KVO2(OH)2 [P212121], compare: mixture
functional: RPBE
volume in RPBE: 15.68 Å³ per atom
formation energy in RPBE: -1.754 eV per atom